Computed values

r²SCAN+rVV10 gives RbCeSnSe$_{3}$ [P2$_{1}$/m] a mean atomic volume of 34 Å^3/atom.